According to r2SCAN meta-GGA, CaSO2 in Aea2, No. 41 (remark: doubtful: the cell and its end members may not have kept one structure) has an energy of mixing from CaO3 and CaS3 in the Aea2 structure of -565.0 meV/atom. According to BLYP, Ca2S3O3 in C2, No. 5 (remark: doubtful: it includes the strain energy of another functional's geometry) has an energy of mixing from CaO3 and CaS3 in the Aea2 structure of -217.0 meV/atom.